First-principles data

Formula; Case; Functional; Remark; Result
polar orthorhombic HfO2 (space group Pca2_1) with 6.25% of the cations replaced by Sr and 6.25% by Mo; σ = 0, single SQS configuration, Hf28Sr2Mo2O64; r2SCAN; not checked against measurements; mean optical dielectric constant 4.89
A-lanthanum(III) oxide; N–H defect pair (N_O–H_i), charge +1, spin 1/2, on the O site with 6 La at a mean 2.73 Å, about C1 symmetry, nucleus: La with 6 O at 2.32 to 2.76 Å and 1 N at 2.80 Å, 2.8 Å from the atom with the most spin; DD-PBE0 on HSE06 geometries; "this charge is never the stable one; the isotropic part lacks core polarization"; "¹³⁹La isotropic hyperfine coupling constant -15.0 MHz; anisotropic ¹³⁹La hyperfine coupling constant b (A∥ = a + 2b) -1.07 MHz"